Computed values

Formula & Symmetry & Functional & Remark & Result \\
\hline
MgV6Sn6 & P6/mmm & DFT-r2SCAN & - & density 7.25 g/cm^3; atomization energy per atom 3.87 eV atom⁻¹; electronic DOS g(E$_{F}$) 0.39 per eV per atom \\
Sn$_{4}$Rh & I4/mmm & DFT-PBE & - & magnetization M 0.00 μ_B/atom \\
Ta$_{2}$CaLi$_{2}$O$_{7}$ & I4/mmm & DFT-r2SCAN & - & formation energy from the elements -3.02 eV atom⁻¹ \\
Fe4Cr2O9 & Cm & r²SCAN+U & - & magnetization M 0.00 μ_B/atom \\
SrGe$_{3}$Br$_{6}$ & P3m1 & DFT-HSE06 & - & computed band gap 0.58 eV \\
Ti$_{4}$N$_{5}$ & I4/m & derived from r²SCAN and from the RPA on formation and cohesion (on PBEsol's orbitals) & - & random-phase approximation energy of formation relative to the DFT value 0.24 eV atom⁻¹ \\
CoNbB$_{2}$ & Pnma & r²SCAN+rVV10 & - & density 7.63 g/cm^3; atomization energy per atom 6.71 eV atom⁻¹; electronic DOS g(E$_{F}$) 0.36 per eV per atom \\
Ra2BiPaO6 & R-3 & DFT-r2SCAN & - & density 9.09 g/cm^3; energy relative to the most stable decomposition products -10 meV atom⁻¹; atomization energy per atom 5.78 eV atom⁻¹ \\
WVO$_{5}$ & P4/n & r²SCAN+U & - & density 5.46 g/cm^3; energy relative to the most stable decomposition products 34 meV atom⁻¹ \\
CrSc$_{3}$O$_{6}$ & R$\bar{3}$ & r²SCAN+U & the magnetic order is undecided & highest magnetic moment on any atom 2.46 μ_B; magnetisation μ$_{0M}$ 0.31 T; ferromagnetic stabilization energy relative to the lowest competing magnetic order 0.0 meV per magnetic atom \\
Fe$_{3}$Li$_{5}$O$_{8}$ & P1 & r²SCAN+U & - & magnetization M 0.00 μ_B/atom \\
La$_{4}$N$_{2}$Se$_{3}$ & C2/c & DFT-r2SCAN & - & formation energy from the elements -2.14 eV atom⁻¹ \\
AlCuTb & Imma & DFT-r2SCAN & - & formation energy from the elements -0.42 eV atom⁻¹ \\
Nb$_{3}$TaO$_{5}$ & I$\bar{4}$m2 & DFT-r2SCAN & - & computed band gap 0.00 eV \\
MoTi$_{2}$NaO$_{6}$ & Cm & r²SCAN+U & - & magnetization M 0.30 μ_B/atom \\
OsFeHf$_{2}$ & Fm$\bar{3}$m & DFT-r2SCAN & - & atomic volume 16.4 Å³/atom \\